Crystal & Space group & Functional & Remark & Mean electron effective mass [m_e] \\
\hline
magnesium metasilicate & P2$_{1}$/m & r²SCAN+rVV10 & - & 0.44 \\
I1 La1 O4 Sb2 & P4/mmm & DFT (PBEsol) & - & 0.18 \\
AlGa3C2O2 & Fmm2 & DFT (PBEsol) & - & 0.20 \\
Cs2 Ge1 Te4 Zn1 & I$\bar{4}$2m & HLE17 & - & 0.63 \\
Ba1 Cd2 O3 & P$\bar{3}$m1 & DFT (r2SCAN) & - & 0.26 \\
Li2 Mg1 Sn1 Te4 & I$\bar{4}$ & hybrid DFT (HSE06) & doubtful & 0.46 \\
Cd3 Se2 Te4 Zn3 & Cm & DFT (r2SCAN) & - & 0.11 \\
Mg4MnSe2Te3 & Imm2 & HISS & not the ground state & 0.20 \\
KHBr2 & R-3m & WC & - & 0.44 \\
Cl1 Hg1 I3 Pb2 & Cm & HISS & - & 0.43 \\
Bi1 S3 Y1 & P2$_{1}$/m & DFT (r2SCAN) & - & 0.65 \\
Bi3 K3 S2 Se3 Te1 & Cm & SCAN & - & 0.20 \\
CsBiF4 & P4/mmm & DFT (r2SCAN) & - & 0.51 \\
Pb4CdSTe4 & R3m & mTASK & doubtful & 0.17 \\
Cd3 Mg1 S2 Te2 & R3m & DFT (r2SCAN) & - & 0.14 \\
AlPS2Se2 & P1 & hybrid DFT (HSE06) & - & 0.78 \\
Ca2 Mg1 Se3 & P$\bar{3}$m1 & vdW-DF3-opt2 & - & 0.42 \\
Br6 Ca1 Sr2 & R$\bar{3}$m & rVV10 & - & 0.32 \\
Bi1 Li2 Na1 & R3m & DFT (r2SCAN) & - & 0.10 \\
C3 F3 La1 O9 Y2 & Amm2 & DFT (r2SCAN) & doubtful & 8.22 \\
Sr4P2HBr & R-3m & hybrid DFT (HSE06) & - & 0.65 \\
Mg5CdTe3Se3 & Pmm2 & DFT (r2SCAN) & doubtful: the gap is so narrow that the bands may be inverted & 0.25 \\
CdAlNO & Pmc21 & DFT (r2SCAN) & - & 0.24 \\
Li2 S4 Si1 Zn1 & Pmn2$_{1}$ & r²SCAN+D4 & - & 0.31 \\